Mg$_{2}$Ge(111) with a CaF$_{2}$(111) overlayer by r²SCAN+rVV10 -> ideal work of separation (W$_{sep}$) 0.515 J m-2, shortest film–substrate distance 2.04 Å, interface dipole -1.01 eV
CdP$_{2}$(100) with a KF(100) overlayer by r²SCAN+rVV10 -> ideal work of separation (W$_{sep}$) 0.423 J m-2, shortest film–substrate distance 2.38 Å, interface dipole -1.64 eV
AlSb(111)B with a Ti$_{6}$O(0001) overlayer by r²SCAN+rVV10 (remark: this method failed a lab check: work of separation) -> ideal work of separation (W$_{sep}$) 3.10 J m-2
KAlF$_{4}$(001) with an Ar(100) overlayer by r²SCAN+rVV10 -> ideal work of separation (W$_{sep}$) 0.109 J m-2, shortest film–substrate distance 3.82 Å, interface dipole 0.00196 eV
R-3m PdCoO2(0001) on I4/mmm In(101) by r²SCAN+rVV10 -> ideal work of separation (W$_{sep}$) 3.67 J m-2, shortest film–substrate distance 2.51 Å, Φ(film) − Φ(substrate) 0.425 eV
Mo(110) on a Ta-terminated TaN(0001) (tungsten carbide type) substrate by r²SCAN+rVV10 -> separation work 6.42 J m-2, work of adhesion (limited to the metal's work of cohesion) 6.42 J m-2, equilibrium contact angle 25.1 degrees, vertical distance across the interface 2.38 Å
cubic ZnS(111)B with a Sb(0001) overlayer, coincidence cell 3 by r²SCAN+rVV10 (remark: this method failed a lab check: work of separation) -> ideal work of separation (W$_{sep}$) 0.522 J m-2
Mo(110) on TiO2(101) (anatase structure) by r²SCAN+rVV10 (remark: this method failed a lab check: a work of adhesion's change between two substrates) -> separation work 1.83 J m-2, work of adhesion (limited to the metal's work of cohesion) 1.83 J m-2, equilibrium contact angle 117 degrees